Compound, Symmetry, Functional, net spin moment [μB/atom], experiment
K2CrCl5·H2O, Pnma, r²SCAN+U, 0.00, -
La2Co7, P6_3/mmc, DFT (r2SCAN), 1.08, saturation moment per atom 0.733 μB
MnPd12Cu3, P4/mmm, DFT (r2SCAN), 0.00, -
Rb2FeCrF6, I4/mmm, r²SCAN+U, 0.00, -
Co8O2(AsO6)(AsO4)2, C2/m, r²SCAN+U, 0.00, -
MoNi4Rh, C2/m, DFT (r2SCAN), 0.29, -
Rb2KAcF8, I-4m2, DFT (r2SCAN), 0.17, -
Rb2Cu2MnS4, P4_2/mcm, DFT (r2SCAN), 0.33, -
CrAl2, Cmcm, DFT (r2SCAN), 0.00, -
KGeVSe3, P2_1/m, r²SCAN+rVV10, 0.33, -
CsIr(PO4)2, R-3, DFT (r2SCAN), 0.17, -
RbCaNpCl6, P-31c, r²SCAN+U, 0.44, -
CsNaN4, I4_1/amd, DFT (r2SCAN), 0.27, -
VIrGa, Cmcm, DFT (r2SCAN), 0.00, -
EuBe2(BO3)2, Fddd, DFT (r2SCAN), 0.64, -
Ba8AuZn2, C2/m, DFT (r2SCAN), 0.05, -